Computed values

Task: estimate the HISS + one-dimensional multiphonon theory with HSE06 coupling result for Ni_Zr in monoclinic ZrO2 (P21/c) (net magnetization 1 μB (q = +1), 2 μB (q = 0)) (remark: the same atoms are lower as another defect; a lower electronic state was found; the host also self-traps holes; such values missed their lab check badly, and real capture can be far faster).
Answer: direct multiphonon hole capture cross-section at room temperature, charge state 0 4.1e-16 cm²

Q: What does HSE06 + one-dimensional multiphonon theory give for a nearest-neighbor N_O–H_i pair in InGaZnO4 (P2/m) (cation-ordered model, O sublattice site surrounded by 2 Ga + 2 Zn at 2.03 Å on average, spin moment 1 μB at charge +1 and 0 μB at charge 0, higher-energy local minimum at charge +1) (remark: one charge is never the lowest (negative U); the pair isn't bound at some charges; such values missed their lab check badly, and real capture can be far faster)?
A: The direct multiphonon hole capture cross-section at room temperature, charge state 0 is 1.2e-15 cm², the direct multiphonon hole capture cross-section at 150 K, charge state 0 is 8.2e-16 cm², the direct multiphonon hole capture cross-section at 450 K, charge state 0 is 1.6e-15 cm², the Cp (300 K, direct multiphonon capture, defect charge q = 0 before capture) is 9.9e-09 cm³/s and the local Arrhenius activation energy of the cross-section for capturing a hole at charge 0, near 300 K is 0.02 eV.

Task: estimate the DD-r2SCAN + one-dimensional multiphonon theory with HSE06 coupling result for a nearest-neighbor S_O–H_i pair in monoclinic HfO2 (3-fold Hf-coordinated O site, mean distance 2.08 Å, total magnetic moment 0 μB for q = +1 and 1 μB for q = 0) (remark: one charge is never the lowest (negative U); from an extrapolated curve; near or past the s-wave limit, so it only shows fast capture; such values missed their lab check badly, and real capture can be far faster).
Answer: σn (direct multiphonon, 300 K, q = +1) 1.2e-12 cm²

Q: What does DD-r2SCAN + one-dimensional multiphonon theory with HSE06 coupling give for Co on Ti's site in anatase TiO2 (I41/amd) (net spin 1 μB at charge 0 and 2 μB at charge -1, in a metastable form at charge -1) (remark: the same atoms are lower as another defect; a lower electronic state was found; other routes probably dominate; depends on where the coupling is taken; such values missed their lab check badly, and real capture can be far faster)?
A: The σn (direct multiphonon, 300 K, q = 0) is 3.7e-21 cm².

Q: What does r2SCAN + one-dimensional multiphonon theory with HSE06 coupling give for a nearest-neighbor Mo_In–H_i pair in bixbyite In2O3 (6-fold O-coordinated In site, mean distance 2.19 Å, total magnetic moment 1 μB for q = +3 and 2 μB for q = +2) (remark: the pair isn't bound at some charges; from an extrapolated curve; such values missed their lab check badly, and real capture can be far faster)?
A: The σn (direct multiphonon, 300 K, q = +3) is 4.8e-15 cm².

Q: What does HSE06 + one-dimensional multiphonon theory give for C on O's site next to interstitial H in HfZrO4 (Pc) (on the O site with 2 Hf + 1 Zr neighbours at a mean 2.11 Å, net spin 1 μB at charge 0 and 0 μB at charge -1, in a metastable form at charge -1) (remark: one charge is never the lowest (negative U); the host also self-traps holes; from an extrapolated curve; other routes probably dominate; depends on where the coupling is taken; such values missed their lab check badly, and real capture can be far faster)?
A: The direct multiphonon hole capture cross-section at room temperature, charge state -1 is 1.8e-19 cm², the direct multiphonon hole capture cross-section at 150 K, charge state -1 is 3.8e-20 cm², the direct multiphonon hole capture cross-section at 450 K, charge state -1 is 1.4e-18 cm², the Cp (300 K, direct multiphonon capture, defect charge q = -1 before capture) is 1.3e-12 cm³/s and the local Arrhenius activation energy of the cross-section for capturing a hole at charge -1, near 300 K is 0.10 eV.

Task: estimate the r2SCAN + one-dimensional multiphonon theory with HSE06 coupling result for a nearest-neighbor As_C–H_i pair in diamond (C) (total magnetic moment 1 μB for q = +1 and 0 μB for q = 0, metastable configuration at q = +1) (remark: the pair isn't bound at some charges; other routes probably dominate; such values missed their lab check badly, and real capture can be far faster).
Answer: direct multiphonon hole capture cross-section at room temperature, charge state 0 1.8e-22 cm²

Q: What does DD-r2SCAN + one-dimensional multiphonon theory with HSE06 coupling give for interstitial Fe in alpha-Al2O3 (R-3c) (net spin 0 μB at charge +2 and 1 μB at charge +1, in a metastable form at charge +1) (remark: the spin is unsure; a lower electronic state was found; a real capture probably passes through an excited state; from an extrapolated curve; other routes probably dominate; depends on where the coupling is taken; such values missed their lab check badly, and real capture can be far faster)?
A: The σn (direct multiphonon, 300 K, q = +2) is 2.9e-19 cm².

Task: estimate the r2SCAN + one-dimensional multiphonon theory with HSE06 coupling result for a nearest-neighbor Mg_Si–V_O pair in alpha-quartz SiO2 (P3221) (total magnetic moment 0 μB for q = 0 and 1 μB for q = -1, metastable configuration at q = 0) (remark: it has rearranged away from the named sites; the carrier changes its orbital on the way; one vibration describes it poorly; other routes probably dominate; such values missed their lab check badly, and real capture can be far faster).
Answer: direct multiphonon hole capture cross-section at room temperature, charge state -1 5.3e-17 cm²

Q: What does HISS + one-dimensional multiphonon theory with HSE06 coupling give for Pd_Ga in CuAu-I ordered InGaAs2 (P-4m2) (net magnetization 0 μB (q = +1), 1 μB (q = 0)) (remark: such values missed their lab check badly, and real capture can be far faster)?
A: The direct multiphonon hole capture cross-section at room temperature, charge state 0 is 1.2e-14 cm².

Task: estimate the HISS + one-dimensional multiphonon theory with HSE06 coupling result for H_i in 2H-WSe2 (net magnetization 0 μB (q = +1), 1 μB (q = 0)) (remark: the carrier changes its orbital on the way; from an extrapolated curve; near or past the s-wave limit, so it only shows fast capture; such values missed their lab check badly, and real capture can be far faster).
Answer: σn (direct multiphonon, 300 K, q = +1) 3.2e-13 cm²

Q: What does HISS + one-dimensional multiphonon theory with HSE06 coupling give for As_Zn in wurtzite ZnO (net magnetization 0 μB (q = +3), 1 μB (q = +2)) (remark: one charge is never the lowest (negative U); from an extrapolated curve; such values missed their lab check badly, and real capture can be far faster)?
A: The σn (direct multiphonon, 300 K, q = +3) is 4.8e-14 cm².